monoclinic (P21/c) ZrO2 with Y on 3.12% of the cation sites, Ga on 3.12% of the cation sites and compensating vacancies on 1.56% of the O sites, stress-free, one quasi-random Zr30YGaO63 cell; r2SCAN+rVV10 (remark: not checked against measurements); shortest lattice parameter of the pseudocubic cell 5.140 Å; length of the middle pseudocubic axis 5.220 Å; longest pseudocubic lattice parameter 5.305 Å
tetragonal (P42/nmc) Hf0.5Zr0.5O2 co-doped with Al on 6.25% and Y on 6.25% of the cation sites, with compensating vacancies on 3.12% of the O sites, fully relaxed Hf14Zr14Al2Y2O62 supercell, one special quasi-random structure; DFT-HSE06 (remark: not checked against measurements; the tetragonal cell is distorted, and is tetragonal only on average); shortest lattice parameter of the pseudocubic cell 5.095 Å; length of the middle pseudocubic axis 5.102 Å; longest pseudocubic lattice parameter 5.152 Å
antipolar Pbca polymorph of Hf0.5Zr0.5O2 co-substituted with lanthanum (12.5% of metal sites) and silicon (6.25% of metal sites) and compensated by oxygen vacancies (3.12% of oxygen sites), fully relaxed Hf13Zr13La4Si2O62 supercell, one special quasi-random structure; DFT-r2SCAN (remark: not checked against measurements); shortest lattice parameter of the pseudocubic cell 5.092 Å; length of the middle pseudocubic axis 5.160 Å; longest pseudocubic lattice parameter 5.308 Å
monoclinic ZrO2, space group P21/c, doped with samarium (6.25% of cation sites) and containing 1.56% compensating oxygen vacancies, fully relaxed Zr30Sm2O63 supercell, one special quasi-random structure; r2SCAN+rVV10 (remark: not checked against measurements); shortest lattice parameter of the pseudocubic cell 5.178 Å; length of the middle pseudocubic axis 5.236 Å; longest pseudocubic lattice parameter 5.337 Å
Al,Sc-codoped m-Hf0.5Zr0.5O2 (P21/c), 6.25% Al and 6.25% Sc per cation site, compensating V_O on 3.12% of O sites, fully relaxed Hf14Zr14Al2Sc2O62 supercell, one special quasi-random structure; r2SCAN+rVV10 (remark: not checked against measurements); shortest lattice parameter of the pseudocubic cell 5.085 Å; length of the middle pseudocubic axis 5.167 Å; longest pseudocubic lattice parameter 5.256 Å
monoclinic ZrO2, space group P21/c, doped with yttrium (6.25% of cation sites) and containing 1.56% compensating oxygen vacancies, epitaxial constraint: polar phase (111), biaxial strain +2%, orientation of lowest energy for this phase, 1 SQS, Zr30Y2O63; DFT-r2SCAN (remark: not checked against measurements); shortest lattice parameter of the pseudocubic cell 5.018 Å; length of the middle pseudocubic axis 5.173 Å; longest pseudocubic lattice parameter 5.355 Å
Ce-doped tetragonal Hf0.5Zr0.5O2 (P42/nmc) with 6.25% of the cation sites substituted, epitaxial constraint: polar phase (111), biaxial strain -1%, orientation of lowest energy for this phase, 1 SQS, Hf15Zr15Ce2O64; DFT-PBEsol (remark: not checked against measurements); shortest lattice parameter of the pseudocubic cell 5.067 Å; length of the middle pseudocubic axis 5.073 Å; longest pseudocubic lattice parameter 5.192 Å
monoclinic (P21/c) ZrO2 with Si on 3.12% of the cation sites and uncompensated vacancies on 3.12% of the O sites, stress-free, one quasi-random Zr31SiO62 cell; DFT (LDA) (remark: not checked against measurements); shortest lattice parameter of the pseudocubic cell 5.081 Å; length of the middle pseudocubic axis 5.166 Å; longest pseudocubic lattice parameter 5.235 Å
tetragonal (P42/nmc) Hf0.5Zr0.5O2 co-doped with La on 3.12% and Gd on 3.12% of the cation sites, with compensating vacancies on 1.56% of the O sites, fully relaxed Hf15Zr15LaGdO63 supercell, one special quasi-random structure; DFT-r2SCAN (remark: not checked against measurements; the tetragonal cell is distorted, and is tetragonal only on average); shortest lattice parameter of the pseudocubic cell 5.119 Å; length of the middle pseudocubic axis 5.122 Å; longest pseudocubic lattice parameter 5.216 Å
antipolar Pbca-Hf0.5Zr0.5O2 with 9.38% of the host cations replaced by germanium, fully relaxed Zr15Hf14Ge3O64 supercell, one special quasi-random structure; DFT-PBEsol (remark: not checked against measurements); shortest lattice parameter of the pseudocubic cell 4.987 Å; length of the middle pseudocubic axis 5.050 Å; longest pseudocubic lattice parameter 5.203 Å
monoclinic Hf0.5Zr0.5O2, space group P21/c, doped with magnesium (6.25% of cation sites) and containing 3.12% compensating oxygen vacancies, epitaxial constraint: polar phase (001), biaxial strain 0%, orientation of lowest energy for this phase, 1 SQS, Hf15Zr15Mg2O62; DFT-PBEsol (remark: not checked against measurements); shortest lattice parameter of the pseudocubic cell 5.040 Å; length of the middle pseudocubic axis 5.214 Å; longest pseudocubic lattice parameter 5.280 Å
monoclinic (P21/c) ZrO2 with Gd on 6.25% of the cation sites and compensating vacancies on 1.56% of the O sites, clamped to the polar phase's (001) plane at +3% biaxial strain, in its own lowest orientation, one quasi-random Zr30Gd2O63 cell; DFT (LDA) (remark: not checked against measurements); shortest lattice parameter of the pseudocubic cell 5.098 Å; length of the middle pseudocubic axis 5.194 Å; longest pseudocubic lattice parameter 5.372 Å